1. VSiO4 [I41/amd]: r²SCAN net magnetization 0.00 μB per atom
2. lead aluminum telluride PbAl₂Te₄ [P4/nbm]: phonons at Γ and the response to a field (r²SCAN+rVV10) effective polar-optical-phonon (POP) energy 11 meV
3. barium zirconium titanium oxide Ba₄Zr₃TiO₁₂ [P4/mmm]: HSE06 net magnetization 0.00 μB per atom
4. barium cobalt oxide Ba₅Co₅O₁₄ [P-3m1]: r²SCAN formation energy per atom -2.07 eV/atom